Simulation summary

tetragonal CdSn3O4 (I4mm, No. 107)
functional: RPA@r2SCAN
formation energy: -1.28 eV/atom

MgCd3Se4 (C2/m)
functional: DFT (r2SCAN)
formation energy: -0.84 eV/atom

cubic Ni2CuSn (Fm-3m, No. 225)
functional: PBEsol+DMFT
largest lasting moment of a d shell in the paramagnet: 0.056 μB
largest instantaneous moment of a d shell: 0.932 μB
mass enhancement of the quasiparticles: 1.271

MgAu2Ga (Fm-3m)
functional: hybrid DFT (HSE06)
density of states within about 0.2 eV of the Fermi level: 0.222 states/eV per atom

trigonal ordered Zr0.75Ti0.25Bi (P3m1, No. 156)
functional: DFT (PBEsol)
density of states within about 0.2 eV of the Fermi level: 0.549 states/eV per atom
shear modulus (Hill average): 37.64 GPa
Young's modulus (Hill average): 99.01 GPa
elastic constant C11: 112.8 GPa
elastic constant C12: 70.37 GPa
elastic constant C13: 79.42 GPa

TaV5C4 (P4/m)
functional: DFT (PBEsol)
remark: without LO-TO splitting
highest zone-center phonon frequency: 632 cm-1

SiC (P3m1)
functional: revTPSS
hole mass (harmonic mean over directions): 0.563 m_e
experiment: SiC (phase not stated): hole mass 1 m_e (mean value)

orthorhombic ordered Cd0.5Zn0.5Se0.875Te0.125 (Pmm2, No. 25)
functional: hybrid DFT (HSE06)
calculated smallest direct gap: 1.664 eV

tetragonal ordered BaMg2Zn0.5Cd0.5Ni (P4mm, No. 99)
functional: r2SCAN+rVV10
volume: 24.1 Å³/atom

hexagonal Mg2CoSn (P6_3/mmc, No. 194), ε_biax = -0.5% in the (0001) plane
functional: PBEsol+DMFT
largest lasting moment of a d shell in the paramagnet: 0.185 μB
largest instantaneous moment of a d shell: 1.317 μB
mass enhancement of the quasiparticles: 1.361

monoclinic AsOF (Cc, No. 9)
functional: HSE06+D3
volume: 17.4 Å³/atom

trigonal BaZrPd2Sb2 (P-3m1, No. 164), ε_biax = -1.5% in the (0001) plane
functional: MS-PBEl
calculated band gap: 0.00 eV

orthorhombic Cu2PbS2Te (Imm2, No. 44)
functional: DFT (PBEsol)
remark: doubtful
density of states within about 0.2 eV of the Fermi level: 0.732 states/eV per atom

La2PAs (Imma)
functional: BEEF-vdW
calculated band gap: 0.00 eV

rhombohedral lithium hexafluoroplumbate (Li2PbF6) (R3, No. 146)
functional: DFT-LDA
mean electron effective mass: 1.01 m_e

tetragonal PdAuSn4 (P4/mmm, No. 123)
functional: HSEsol
calculated band gap: 0.00 eV